r²SCAN gives tetragonal MnAuAl$_{2}$ (P4/mmm) a plasma frequency of 6.36 eV, a rms Fermi velocity of 8.22 ×10⁵ m/s, a resistivity times mean free path of 11.0 ×10⁻¹⁶ Ω m², a lowest plasma frequency of 6.10 eV, a highest plasma frequency of 6.84 eV and a resistivity times mean free path along best axis of 9.72 ×10⁻¹⁶ Ω m².